HSEsol+SOC run on orthorhombic NiZn5 in Amm2 finished: electronic density of states near the Fermi level (within about 0.4 eV) = 0.247 states/eV per atom
DFT-HSE06 run on rhombohedral La6MoO12 in R-3, S substituting for O (next to 1 Mo), 2.78% S-doped finished: theoretical maximum gap around the Fermi energy = 3.345 eV, theoretical E_LUMO − E_HOMO = 3.345 eV
DFT-HSE06 run on Rb2LiTiCl6 in P-3m1, (10-10) surface, 18.1 Å film finished: IP = 5.26 eV
DFT-r2SCAN run on Fe8Zn in I4/mmm finished: electronic density of states near the Fermi level (within about 0.4 eV) = 0.635 states/eV per atom, spin polarization near EF = -50.76 %, largest local spin magnetic moment μ_spin = 2.781 μB
N12 run on tetragonal Rb4HfTe4 in I-42m (remark: doubtful: it includes the strain energy of another functional's geometry) finished: formation enthalpy = -0.90 eV/atom
r²SCAN+SOC run on trigonal AuPd2InSn2 in P-3m1, (11-20) facet, 4.6 Å thick film finished: electronic density of states near the Fermi level (within about 0.2 eV) = 0.417 states/eV per atom
DFT-r2SCAN run on rhombohedral InSbSnS in R3m finished: unit-cell edge length a = 4.798 Å, c-axis length = 18.59 Å, theoretical density = 5.207 g/cm^3, avg. NN distance rNN = 2.692 Å, average distance from Sb to its 4 nearest neighbors = 2.886 Å
DFT-PBEsol run on rhombohedral V2ZnN in R-3m, (11-20) facet, 5.7 Å thick film finished: work function = 3.78 eV
DFT-r2SCAN run on trigonal InBP2 in P3m1, (11-20) facet, 7.2 Å thick film finished: EA = 4.09 eV
DFT (LDA) run on monoclinic ordered PbS0.25Se0.75 in C2/m, (010) facet, 8.6 Å thick film finished: specific surface energy = 0.44 J m⁻²
DFT-r2SCAN run on tetragonal Cd2OS in I-42d finished: VRH shear modulus G = 16.49 GPa, Young's modulus (Voigt–Reuss–Hill average) = 46.33 GPa, elastic tensor component C11 = 91.59 GPa, elastic tensor component C12 = 75.48 GPa, elastic tensor component C13 = 75.96 GPa, elastic tensor component C33 = 91.78 GPa
MACE-MPA-0 (machine-learned potential) run on monoclinic Cs2In2As2O in C2/m finished: formation enthalpy = -0.77 eV/atom
B3LYP run on orthorhombic Sc2TaNbO8 in Immm finished: theoretical electronic band gap = 4.09 eV
DD-r²SCANH run on monoclinic BaGeAs2O8 in C2/m finished: theoretical maximum gap around the Fermi energy = 7.041 eV, theoretical E_LUMO − E_HOMO = 7.041 eV
r²SCAN+rVV10 run on Ru2NiCu in P4/mmm, Fe substituting for Cu, 1 in 9 (remark: doubtful: the cells may be in different spin or electronic states, so their differences needn't come from the stated change) finished: energy of substitution = -0.55 eV
DFT-PBEsol run on Ti2Nb2CN3 in P4mm, O substituting for N (site 3 of 3), 1 in 12 finished: energy of substitution = -1.04 eV
r²SCAN+SOC run on trigonal Au2AgInSb in P3m1, (11-20) facet, 6.4 Å thick film finished: work function = 4.57 eV
DFT-r2SCAN run on SrPdNiZn in R3m, (11-20) surface, 4.3 Å film finished: electronic density of states near the Fermi level (within about 0.2 eV) = 0.584 states/eV per atom
DFT-r2SCAN run on FeCo6Ni2, (001) film, about 10 Å thick (on the ordered crystal's own axes), with Pd for the outermost Co finished: work function = 4.70 eV
SevenNet-l3i5+D3(BJ) (machine-learned potential) run on Sr2Sc2O5 in C2/m, (010) surface, 8.2 Å film finished: specific surface energy = 1.20 J m⁻²
PET-MAD-S 1.6 (machine-learned potential) run on MoRh6Sn in P4/mmm finished: cell volume per atom = 14.5 Å^3/atom
DFT-PBEsol run on tetragonal Ca3Ga2O6 in I4/mmm, (101) facet, 3.7 Å thick film finished: specific surface energy = 0.84 J m⁻²
optB88-vdW run on tetragonal TiNbC2 in P4/mmm, (110) facet, 4.4 Å thick film (remark: doubtful) finished: work function = 3.89 eV
DFT-HSE06 run on monoclinic Y2Sc8AlGaN12 in Cm finished: average distance from Ga to its 6 nearest neighbors = 2.187 Å, average distance from Al to its 6 nearest neighbors = 2.148 Å
DFT-HSE06 run on triclinic ordered Ga0.125Al0.875Sb in P1, neutral Al vacancy (site 2 of 7), 48-atom cell, chemical potentials of the pure elements (remark: doubtful: it includes the strain energy of another functional's geometry) finished: ΔEf = 3.71 eV
r²SCAN+rVV10 run on monoclinic Sn2InSbTe5 in P21 finished: formation enthalpy = -0.25 eV/atom
DFT-PBEsol run on monoclinic Cu2Cd3HgGa2Se8 in C2 finished: mixing energy relative to CuHg2GaSe4 and CuCd2GaSe4 in the I-42m structure = 0.519 meV per atom
DFT (LDA) run on Sc3NiAl3Si2, thin film exposing the (10-10) face, slab thickness of about 11 Å, indexed in the ordered cell, Sc atoms nearest the surface replaced with Mg finished: work function = 4.08 eV
DFT-r2SCAN run on Zr2V3W in R-3m, Nb substituting for Zr, 25% Nb finished: unit-cell edge length a = 5.254 Å, c-axis length = 12.51 Å, average bond length at the dopant site (16 nearest neighbors) = 3.068 Å, relative change in volume per atom = -2.060 %
DFT-PBEsol run on hexagonal Sc3Rh2In3 in P-62m, Al substituting for In, sublattice concentration 1/9 finished: electronic density of states near the Fermi level (within about 0.4 eV) = 0.626 states/eV per atom
HSE12s+SOC run on orthorhombic LuCuO3 in Pnma, (100) facet, 9.1 Å thick film finished: theoretical lowest direct bandgap = 2.240 eV
DFT-r2SCAN run on rhombohedral SrAl2As2 in R-3m, In substituting for Al, sublattice concentration 1/14 finished: unit-cell edge length a = 4.060 Å, c-axis length = 26.32 Å, average bond length at the dopant site (4 nearest neighbors) = 2.686 Å, relative change in volume per atom = 1.018 %